Computed values

Compound, Symmetry, Method, Energy of formation [eV/atom]
BaSn2TeSe2, P-3m1, r2SCAN+rVV10, -0.99